Computed values

Crystal & Method & Modulus of elasticity in shear [GPa] & E-modulus [GPa] \\
\hline
spinel magnesium chromite & r²SCAN+U & 77 & 202 \\